DFT results

compound, symmetry, theory, remark, heat of formation [eV per atom]
ZnSc₂SnN₄, I-4, MACE-MPA-0 (machine-learned potential), -, -0.81
CdCl3, C2, GGA-PBEsol, -, -0.81
In₂AlAs₂Bi, Cm, PET-OMat-S (machine-learned potential), -, -0.16
BaSr₂CaSe₂S₂, P2/m, AM05, -, -2.00
RbK3Br4F4, Amm2, HSE06 hybrid DFT, -, -1.87
Ta4Cu3AgAl4, P2/m, r2SCAN meta-GGA, -, -0.24
In₂B₃AsBi₄, R3m, HSE06 hybrid DFT, -, 0.50
K₂AuCoO₄, Pm, DFT-LDA, doubtful: it includes the strain energy of another functional's geometry, -1.28